DFT results

## Sc2Sr3O5Se in P4/mmm, on the lattice of Sr3Sc2O5Te
HSE06+BSE results
n_BSE(589 nm): 2.245